Crystal; System; Functional; Remark; Free-surface segregation energy of a solute from a substitutional site in bulk Ru to the Ru fracture surface (negative if bound) [eV]
interfacial Pd in the Ru(0001)/β-Si₃N₄(0001) coincidence-lattice supercell; one solute atom per 1.58 nm², matched at 25:3 surface cells, rotated by 30°, Si3N4 strained by 2.6% and 2.6%; r²SCAN; "not checked against measurements; an idealized interface, with no sites tried inside the Si3N4; the fracture surfaces are metastable"; -0.90